| compound | space group | functional | result |
|---|---|---|---|
| C₃₂H₄₀N₂S₂ | P1̄ | r²SCAN+rVV10 | S quadrupolar coupling magnitude 28.4 MHz; highest S NQR frequency 15.2 MHz |
| MgTi2FeIr2Ga2 | P-4m2 | r2SCAN meta-GGA | Ti quadrupolar coupling magnitude 8.29 MHz; highest Ti NQR frequency 1.66 MHz; Vzz(Fe) -0.30 ×10²¹ V/m²; electric field gradient asymmetry η at the iron nucleus 0.00; Vzz(Ga) -0.51 ×10²¹ V/m²; electric field gradient asymmetry η at the gallium nucleus 0.23 |
| Ga₂PdTm | Cmcm | r2SCAN meta-GGA | Ga quadrupolar coupling magnitude 15.9 MHz; highest Ga NQR frequency 8.03 MHz |
| Sr6As2N | P21/c | r²SCAN+rVV10 | N quadrupolar coupling magnitude 0.693 MHz; highest N NQR frequency 0.649 MHz |